[PBEsol (partly with r2SCAN force constants) + T-matrix and Boltzmann transport] rhombohedral IGZO in R3m, B-for-In substitution, ordered host, q = 0, B relaxes off-site to an interstitial-like position next to a vacancy, n_def = 1 × 10²⁰ cm⁻³ (remark: the same calculation in r2SCAN missed its lab check; the real, disordered material conducts heat much less well): average phonon-defect relaxation rate 1/τ at 1.5 THz, force-constant change only = 15 ns⁻¹
[HSE06 (partly with r2SCAN force constants) + T-matrix and Boltzmann transport] C in Fd-3m, Cr on C's site, charge -1, 1 unpaired electron, no free-carrier scattering, 1e20 defects/cm³ (remark: the same calculation in r2SCAN missed its lab check on dopants that give free carriers; leaves out scattering by the defect's spin or reorientation; rough, as its electronic state depends on the k-points): average phonon-defect relaxation rate 1/τ at 4 THz, force-constant change only = 0.32 ns⁻¹, average phonon-defect relaxation rate 1/τ at 6 THz, force-constant change only = 1.8 ns⁻¹, average phonon-defect relaxation rate 1/τ at 8 THz, force-constant change only = 6.9 ns⁻¹, average phonon-defect relaxation rate 1/τ at 12 THz, force-constant change only = 210 ns⁻¹, average phonon-defect relaxation rate 1/τ at 16 THz, force-constant change only = 160 ns⁻¹, average phonon-defect relaxation rate 1/τ at 24 THz, force-constant change only = 110 ns⁻¹
[r2SCAN + T-matrix and Boltzmann transport] zinc-blende GaAs in F-43m, Pt on Ga's site, charge +1, no free-carrier scattering, 1e20 defects/cm³ (remark: this method missed its lab check on dopants that give free carriers; the defect's scattering is probably a little low; rough, as its electronic state depends on the k-points; rough, as its distortion may be an artifact of one k-point; sensitive to a small gap between the defect's levels): average phonon-defect relaxation rate 1/τ at 0.5 THz, force-constant change only = 3.1 ns⁻¹, average phonon-defect relaxation rate 1/τ at 1 THz, force-constant change only = 280 ns⁻¹, average phonon-defect relaxation rate 1/τ at 1.5 THz, force-constant change only = 99 ns⁻¹, average phonon-defect relaxation rate 1/τ at 2 THz, force-constant change only = 56 ns⁻¹, average phonon-defect relaxation rate 1/τ at 3 THz, force-constant change only = 71 ns⁻¹, average phonon-defect relaxation rate 1/τ at 4 THz, force-constant change only = 12 ns⁻¹
[PBEsol (partly with r2SCAN force constants) + T-matrix and Boltzmann transport] AlSb in F-43m, interstitial O, neutral, 1e20 defects/cm³ (remark: the same calculation in r2SCAN missed its lab check; from a small supercell, whose images affect the defect strongly; rough, as an atom is too loosely held to be harmonic): average phonon-defect relaxation rate 1/τ at 0.5 THz, force-constant change only = 0.029 ns⁻¹, average phonon-defect relaxation rate 1/τ at 1 THz, force-constant change only = 11 ns⁻¹, average phonon-defect relaxation rate 1/τ at 1.5 THz, force-constant change only = 45 ns⁻¹, average phonon-defect relaxation rate 1/τ at 2 THz, force-constant change only = 36 ns⁻¹, average phonon-defect relaxation rate 1/τ at 3 THz, force-constant change only = 19 ns⁻¹